1. PdNiAuIn (space group #47), -3% biaxial strain in the (001) plane: AM05 (remark: doubtful) mean Fermi velocity 4.362 10⁵ m/s
2. Ca2AuB (space group #160), on the lattice of Ca2IrB: r2SCAN meta-GGA (remark: doubtful) mean Fermi velocity 4.210 10⁵ m/s
3. FeSi (iron monosilicide) (space group #221), +2% biaxial strain in the (111) plane: rev-vdW-DF2 (remark: doubtful) mean Fermi velocity 1.630 10⁵ m/s
4. hexagonal close-packed tin: BEEF-vdW (remark: doubtful) mean Fermi velocity 11.82 10⁵ m/s